Calculated properties

## NbSn3S8 (P2/m), sheet, 2 layers
DFT-LDA results
electron work function: 6.0 eV

## MoVS4 (Cm), two-dimensional crystal, 2 layers
DFT-LDA results
electron work function: 6.3 eV

## Cs2RhF4Cl2 (100) (I4/mmm), 13.8 Å film
GGA-PBEsol results
electron work function: 6.2 eV

## Y2Rh2Zn (010) (Immm), 8.7 Å film
r²SCAN+D3(BJ) results
electron work function: 3.4 eV

## SrInP (100) (Pnma), 14.8 Å film
GGA-PBEsol results
electron work function: 4.0 eV

## SrLaO4 (010) (Cm), 4.1 Å film
BLYP results
electron work function: 3.9 eV

## Pd8Te, (110)-oriented slab, about 12 Å thick, with Pt for the outermost Pd
HSE results
electron work function: 5.7 eV

## Y8ZnAl2 (010) (C2/m), 7.6 Å film
r²SCAN results
electron work function: 3.3 eV

## B19 WIr (110), 5.9 Å film
HSE results
electron work function: 4.7 eV

## NdTe, (001)-oriented slab, about 10 Å thick, with Mn for the outermost Nd
r²SCAN results
electron work function: 4.2 eV

## Y2PtAl (110) (P4/mmm), 5.0 Å film
r²SCAN+D3(BJ)+SOC results
electron work function: 3.5 eV

## RuIr5Ga4 (110) (P4/mmm), 8.0 Å film
r²SCAN results
electron work function: 5.0 eV

## Y6Al2O (111) (Fm-3m), 16.4 Å film
r²SCAN results
electron work function: 3.6 eV

## LuIrSn (10-10) (P-62m), 19.3 Å film
BEEF-vdW results
electron work function: 3.9 eV

## SrRhAs (P63/mmc), (11-20) surface, 6.2 Å film
r²SCAN+SOC results
electron work function: 3.1 eV

## Pt3In2Sb (Cmcm), (010) surface, 7.1 Å film
HSE results
remark: doubtful
electron work function: 4.3 eV

## RuIrO4 (110) (I4_1md), 11.2 Å film
GGA-PBEsol results
electron work function: 5.8 eV

## Zr4N5, (100)-oriented slab, about 11 Å thick, with P for the outermost N
DFT-LDA results
electron work function: 4.4 eV

## V6Mo (C2/m), (100) surface, 17.8 Å film
r²SCAN+SOC results
electron work function: 4.0 eV

## TaNb6Mo2 (C2/m), (100) surface, 14.6 Å film
GGA-PBEsol results
electron work function: 3.9 eV

## CoNi2Se4 (001) (C2/m), 10.6 Å film
GGA-PBEsol results
electron work function: 5.2 eV

## W3MoCr2 (P4/mmm), (110) surface, 4.3 Å film
r²SCAN results
electron work function: 4.6 eV

## Sc3Rh (001) (Pnma), 9.0 Å film
r²SCAN results
electron work function: 2.9 eV

## HfCoSi (010) (Pnma), 3.8 Å film
r²SCAN results
electron work function: 4.2 eV